the Bethe-Salpeter equation for an X-ray absorption spectrum (on r2SCAN's bands) run on Na2TlCl3 in Pmc2_1, no. 26 (remark: at one of Cl's 3 sites) finished: BSE absorption cross-section at the first Cl K-edge peak = 0.24 Mb
the Bethe-Salpeter equation for an X-ray absorption spectrum (on r2SCAN's bands) run on Li5PSe4Cl2 in Amm2 finished: BSE absorption cross-section at the first Cl K-edge peak = 0.23 Mb
the Bethe-Salpeter equation for an X-ray absorption spectrum (on r2SCAN's bands) run on CsICl2 in R-3m, no. 166 finished: BSE absorption cross-section at the first Cl K-edge peak = 0.22 Mb
the Bethe-Salpeter equation for an X-ray absorption spectrum (on r2SCAN's bands) run on GeH3Cl in Cmc2_1, no. 36 finished: BSE absorption cross-section at the first Cl K-edge peak = 0.22 Mb
the Bethe-Salpeter equation for an X-ray absorption spectrum (on r2SCAN's bands) run on DyICl2 in C2/m, no. 12 finished: BSE absorption cross-section at the first Cl K-edge peak = 0.13 Mb
the Bethe-Salpeter equation for an X-ray absorption spectrum (on r2SCAN's bands) run on Cs2AgSbCl6 double perovskite in Fm-3m finished: BSE absorption cross-section at the first Cl K-edge peak = 0.13 Mb
the Bethe-Salpeter equation for an X-ray absorption spectrum (on r2SCAN's bands) run on K3BrCl2 in Immm finished: BSE absorption cross-section at the first Cl K-edge peak = 0.31 Mb